With HSE06 with spin-orbit coupling where it matters, averaged at 300 K, over all directions, we obtain for monoclinic Cu2GeS3 in Cc an avg. m_h* at the HSE06 level of 0.61 m_e.
Calculations on HfTiN₂ in C2/m, monoclinic with r2SCAN yield a K_0 of 268 GPa.
Calculations on SmMn₂Si₂(103) in I4/mmm, tetragonal with r2SCAN yield a surface energy of 1.28 J/m^2.
Calculations on Mg₃Au in P6₃cm, hexagonal with r2SCAN yield a magnetization M of 0.00 μB per atom.
Calculations on BaPbBi₄Nb₄O₁₈ in Amm2, orthorhombic with HSE06 yield a calculated electronic band gap of 3.57 eV.
Calculations on Sc4CP2 in Pbam with r2SCAN (remark: the magnetic order is undecided) yield a largest atomic magnetic moment of 0.16 μB, a magnetization of 0.11 T and a magnitude of the spin polarization at the Fermi level of 3 %.
Calculations on the (31-2) surface of Hf2CuGa3 in Cm with r2SCAN yield a surface energy of 1.73 J/m^2.
With r2SCAN, we obtain for CaPt₅ in P6/mmm, hexagonal a volume per atom of 18.1 Å3/atom.
Calculations on the (120) surface of PrGaO3 in Pnma with r2SCAN yield a surface energy of 1.42 J/m^2.
Calculations on the (01-12) surface of LuCuO2 in R-3m with RPBE (remark: on (01−12), next to Lu and O) yield a RPBE energy barrier for dissociative chemisorption of H₂(g) of 0.995 eV and a RPBE energy of the H₂ dissociation transition state relative to the gas-phase molecule and clean surface of 1.00 eV.
Calculations on GeC₆P₂H₁₈Cl₄(101̄) in P2₁/c, monoclinic with r²SCAN+rVV10 yield a surface energy of 0.14 J/m^2.
Calculations on AlSiTe in R3̄m, rhombohedral with r2SCAN yield a modulus of elasticity in shear of 17 GPa and a tensile modulus of 41 GPa.